formula; system; functional; remark; A_iso(⁶⁹Ga) [MHz]; dipolar hyperfine coupling T(⁶⁹Ga) (A∥ = A_iso + 2T) [MHz]
GaN (gallium nitride); pair made of Ca replacing Ga and Al replacing Ga, charge 0, spin 1/2, about C1 symmetry, nucleus: Ga with 4 N at 1.92 to 1.96 Å, 1.96 Å from the atom with the most spin; HSE06; the isotropic part lacks core polarization; -97.4; 1.35